DFT results

NbTiSi in P-62m / rev-vdW-DF2 / theoretical band gap: 0.00 eV
SnPAsO6 in P312 / SOGGA / volume: 11.6 Å³/atom
Au2AgSn in P4/mmm / GGA-PBEsol / elastic constant C13: 103.1 GPa / elastic constant C33: 170.5 GPa / elastic constant C44: 34.08 GPa / Drude plasma energy (mean over directions): 6.970 eV / Drude plasma energy (in the basal plane): 6.976 eV / Drude plasma energy (along c): 6.959 eV
SiSO in I212121 / r²SCAN / mean electronic relative permittivity: 3.382 / long-wavelength refractive index (mean over directions): 1.839
RbNa2P in R-3m / LDA (remark: doubtful: the gap is so narrow that the bands may be inverted) / hole mass (harmonic mean over directions): 0.194 m_e
SrGaH5 in P21, cell parameters taken from BaGaH5 / r²SCAN (remark: without LO-TO splitting) / highest zone-center phonon frequency: 1905 cm-1
Cr5Al in P4/mmm / EV93 (remark: doubtful) / net magnetic moment: 0.47 μB/atom
Ca6SeTe5 in C2/m / AM05 / hole mass (harmonic mean over directions): 0.332 m_e
InBi in P4/nmm / LDA (VWN) (remark: doubtful) / mean Fermi velocity: 6.410 10⁵ m/s
HgZn4STe4 in I-4 / Stillinger-Weber (force field) / shear modulus (Hill average): 25.26 GPa / Young's modulus (Hill average): 67.44 GPa / elastic constant C11: 101.0 GPa / elastic constant C12: 52.66 GPa / elastic constant C13: 53.72 GPa / elastic constant C33: 91.03 GPa
CuAl2 in Cmcm, cell parameters taken from RhAl2 / LDA / theoretical band gap: 0.00 eV; vs lab value: unstrained CuAl2 (CuAl2 type, I4/mcm): band gap = 0 eV (a metal, no gap)
ZrTiZn2Si4 in P4mm, cell parameters taken from ZrTiCu2Si4 / HSE03 / theoretical band gap: 0.00 eV